Simulation summary

According to r2SCAN+rVV10, the Ir(100) surface carrying 10.2 adsorbed nitrogen atoms per nm², with no termination before adsorption (surface unit cell of 1.18 nm²) (remark: a rebuilt layer, which a real surface needn't reach) has an average Bader charge, before surface modification, on surface Ir atoms that receive 2 added N of -0.06 e, a post-modification mean Bader charge of surface Ir bound to 2 added N of 0.51 e, an initial mean bond distance to back-bonded Ir neighbors, intact bonds, for surface Ir that takes up 2 added N of 2.674 Å and a mean d(Ir–Ir) of intact back bonds, post-modification, surface Ir with 2 added N of 2.761 Å.